Computed values

crystal	space group	functional	result
BaSbO₂I	Cmcm, #63	r2SCAN+rVV10	density 5.75 g/cm³; energy above competing phases -63 meV/atom; cohesive energy 4.54 eV/atom
Tm6UO12	R-3	r²SCAN	density 9.44 g/cm³; energy above competing phases -15 meV/atom